First-principles data

When LiGaSi2N4 [Cmc2_1, no. 36] is calculated with HSE06, the computed band gap E_g is 5.05 eV. We ran PBE on TlYO2 [P63/mmc] and found that its volume per atom is 17.2 Å³ per atom. We ran r2SCAN on NaSbO3 [Cmcm, no. 63] and found that its heat of formation is -1.74 eV atom⁻¹. When SrTh2O4(O2) [P63/mmc] is calculated with r2SCAN (remark: without LO-TO splitting), the ω_max(Γ) is 877 cm^-1. When TlAcSe2 [Fm-3m, no. 225] is calculated with HSE06, the computed band gap E_g is 1.51 eV. When NaMn2SbTe [P1] is calculated with r2SCAN+rVV10, the net magnetic moment μ is 0.00 μB/atom. We ran r2SCAN on Cs2TlBi [Fm-3m, no. 225] and found that its heat of formation is -0.21 eV atom⁻¹. When SiBrF3 [P2_1, no. 4] is calculated with r2SCAN+rVV10, the heat of formation is -2.76 eV atom⁻¹.